- NiPdSb (#216), Pb_Sb center, 1 of 8 replaced: PBEsol+DMFT largest local d moment surviving at long times in the paramagnet 0.090 μB, maximum instantaneous local moment of a d shell 0.973 μB